Calculated properties

compound  space group  case  functional  remark  result  experimental value
WV3S6Te2  P3m1  -  r²SCAN  -  average DOS within approximately ±0.4 eV of the Fermi level 0.278 states/eV per atom; near-EF spin polarization -21.45 %; highest spin moment of any atom 1.097 Bohr magnetons  -
CuAsN2  I-42d, #122  -  LDA  doubtful: it includes the strain energy of another functional's geometry  E_f 0.3 eV atom⁻¹  -
KYS2  R-3m, #166  -  r²SCAN  -  crystallographic density Dx 3.081 g/cm³; average distance from each atom to its closest neighbor 2.872 Å; a-axis lattice constant 4.043 Å; lattice constant c 21.95 Å; average distance from the K site to its 6 nearest neighbors 3.189 Å  a = 4.022 Å (α-NaFeO2 type, X-ray diffraction)
Mg2Hg4Se5S  Cm, #8  +0.75% biaxial strain in the (100) plane  GGA-PBEsol  -  mean atomic volume 27 Å3/atom  -
CoTe  P63/mmc  -  LDA  -  lowest Γ-point phonon frequency excluding acoustic modes (imaginary reported as negative) 106.2 1/cm  -
NaCuC2  P4/mmm, #123  -0.5% uniaxial strain along [100]  GGA-PBEsol  -  mean atomic volume 17 Å3/atom  -
Ba2HfS2Se2  I4/mmm, #139  -  rVV10+SOC  -  mean atomic volume 29 Å3/atom  -
VSe  P63/mmc  +2% uniaxial strain along [0001]  HSE  not the ground state  calculated energy band gap 1.5 eV  -
Sr3SSe2  P-3m1  at 1 GPa  r²SCAN  -  static relative permittivity 10  -
BaIrNiCu  R3m  -  r²SCAN  without LO-TO splitting  maximum zone-center phonon frequency (no LO-TO splitting) 239 1/cm  -
Zr2VB4  Immm  +2.4% biaxial strain in the (001) plane, other dimensions held  r²SCAN  -  average DOS within approximately ±0.2 eV of the Fermi level 0.477 states/eV per atom; energy relative to the unstrained structure 18.77 meV per atom; average in-plane stress (tensile positive) 10.70 GPa  -
CdO (cadmium monoxide)  P63mc, #186  -  HSE  -  calculated energy band gap 1.0 eV  CdO (Fm-3m): optical gap = 2.3 eV (direct)
ZnCd4SSe4  Imm2, #44  +3% shear strain between [100] and [010]  MACE-MPA-0 (machine-learned potential)  without LO-TO splitting  maximum zone-center phonon frequency (no LO-TO splitting) 256 1/cm  -
InGa3N3As  Cm, #8  +3% biaxial strain in the (010) plane  LDA  -  average DOS within approximately ±0.2 eV of the Fermi level 0.095 states/eV per atom; energy relative to the unstrained structure 19.98 meV per atom; average in-plane stress (tensile positive) 6.891 GPa  -
perovskite LiNiH3  -  -  r2SCAN+rVV10  -  calculated energy band gap 0.0 eV  -
YMoO4  C2/c  -  PBEsol+DMFT  -  calculated energy band gap 0.0 eV  -
Rh5Zn  P4/mmm, #123  +2.4% biaxial strain in the (001) plane, other dimensions held  r²SCAN  -  average distance from each atom to its closest neighbor 2.697 Å; shortest Rh nearest-neighbour distance 2.688 Å; longest Rh–neighbour distance in the first coordination sphere 2.770 Å  -
SiC (carborundum)  C2/m, #12  -1.2% uniaxial strain along [100]  GGA-PBEsol  -  energy relative to the unstrained structure 1.981 meV per atom; uniaxial tensile stress (negative in compression) -4.931 GPa  -
Al5Sb3Se3  Pmm2, #25  -  r2SCAN+SOC  -  harmonic mean of the directional hole effective masses 0.282 m₀  -
La2ZnPtO6  R-3, #148  -  GGA-PBEsol  -  K0 169 GPa  -
Sr2ScBiO6  R-3, #148  -  GGA-PBEsol  -  lowest Γ-point phonon frequency excluding acoustic modes (imaginary reported as negative) -41.32 1/cm; average ε∞ 4.913; direction-averaged n(0) 2.216; extraordinary minus ordinary refractive index -0.023  -
SrRhGe2Si  I4mm, #107  -  r²SCAN  -  a-axis lattice constant 4.423 Å; lattice constant c 9.936 Å; crystallographic density Dx 6.216 g/cm³; average distance from each atom to its closest neighbor 2.577 Å  -
Rb2TeO4  I4/mmm  -  r²SCAN  without LO-TO splitting  maximum zone-center phonon frequency (no LO-TO splitting) 737 1/cm  -
Zr2V2CN  P2/m  -  GGA-PBEsol  -  lowest Γ-point phonon frequency excluding acoustic modes (imaginary reported as negative) 157.6 1/cm; electron-phonon coupling constant λ 0.364; electronic mean free path at T = 300 K 4.062 nm  -
TaNbCN  P63mc, #186  -  LDA  -  mean atomic volume 11 Å3/atom  -
L21 VNi2Al  -  -  r²SCAN  -  average DOS within approximately ±0.2 eV of the Fermi level 0.821 states/eV per atom; average Fermi velocity 2.497 10⁵ m/s  -
ordered AlAs0.4Sb0.6  Imm2, #44  -  PET-OMat-S (machine-learned potential)  -  K0 55 GPa  -
KAlGeO4  I-4, #82  on the lattice of KAlSiO4  GGA-PBEsol  -  calculated energy band gap 4.3 eV  -
CaCuGe  P63/mmc, #194  -  HISS  doubtful: it relaxed to a cell whose proportions differ from the given one's by over 8%  calculated energy band gap 0.0 eV  -
Ti2S  P63/mmc, #194  on the lattice of Zr2S  AM05  -  average DOS within approximately ±0.2 eV of the Fermi level 0.997 states/eV per atom  -
PtAu3  C2/m, #12  -  HSE  -  mean atomic volume 17 Å3/atom  -
Cd3S2Te  I-4m2  -  Stillinger-Weber (force field)  -  mean atomic volume 28 Å3/atom  -